1. FeSSe in Pmn2₁, #31: r²SCAN energy separation between the two highest valence bands 0.15 eV
2. C9H7ClO2 in P21/c: r²SCAN+rVV10 energy separation between the two highest valence bands 0.00 eV
3. ordered K₂AuI₀.₅Br₀.₅ in P2/m, #10: r²SCAN+rVV10 energy separation between the two highest valence bands 0.22 eV
4. Ge(oP32): r²SCAN energy separation between the two highest valence bands 0.17 eV
5. AuCl₆HRb₂ in I4/mmm, #139: r²SCAN+rVV10 energy separation between the two highest valence bands 0.11 eV
6. AgLa₃O₆ in P2/m, #10: r²SCAN energy separation between the two highest valence bands 0.20 eV
7. C4H6Cl4N2Te in P-1: r²SCAN+rVV10 energy separation between the two highest valence bands 0.01 eV
8. K₂B₄O₅(OH)₄·H₂O in P-1, #2: r²SCAN energy separation between the two highest valence bands 0.00 eV
9. Ba2Pb(AsO4)2 in R-3m: r²SCAN energy separation between the two highest valence bands 0.32 eV
10. CsSnBi in P63mc: r²SCAN+rVV10 energy separation between the two highest valence bands 0.62 eV
11. CuSe₃SnY in Cmcm, #63: r²SCAN energy separation between the two highest valence bands 0.00 eV
12. Ca₅O₁₅Ta₄ in P-3m1, #164: r²SCAN energy separation between the two highest valence bands 0.11 eV
13. C₁₂H₁₆N₂O in P-1, #2: r²SCAN+rVV10 energy separation between the two highest valence bands 0.09 eV
14. S₃SbY in P2₁/m, #11: r²SCAN+rVV10 energy separation between the two highest valence bands 0.40 eV
15. C₁₀H₈CdClN₃O₂ in P-1, #2: r²SCAN+rVV10 energy separation between the two highest valence bands 0.29 eV
16. AgBa₄O₁₂Sb₃ in Im-3m, #229: r²SCAN energy separation between the two highest valence bands 0.00 eV